We ran PET-OMat-S (machine-learned potential) on IrPt4Ag3 (space group No. 156) (+1% biaxial strain in the (0001) plane) and found that its energy relative to the unstrained cell is 3.087 meV/atom and its mean in-plane stress, positive in tension is 2.942 GPa.
We ran MACE-MPA-0 (machine-learned potential) on CoPdNi (space group No. 44) (+0.8% biaxial strain in the (001) plane) and found that its energy relative to the unstrained cell is 1.537 meV/atom and its mean in-plane stress, positive in tension is 2.417 GPa.